Computed values

WS3 [P4/mbm] was studied in PET-MAD-S 1.6 (machine-learned potential) (remark: doubtful: it includes the strain energy of another functional's geometry), where its energy relative to the P4/nmm phase equals -151.8 meV atom⁻¹. stannous oxide [Pmn21] was studied in r²SCAN (remark: doubtful: it includes the strain energy of another functional's geometry), where its energy relative to the P4/nmm phase equals 75.77 meV atom⁻¹.